Calculated properties

At the DFT-LDA level, N (Immm) (at 6 GPa) shows a mean atomic volume of 12.1 Å^3/atom. At the MACE-MPA-0 (machine-learned potential) level, InGaAlPAs2 (Cm) shows a mean atomic volume of 24.4 Å^3/atom.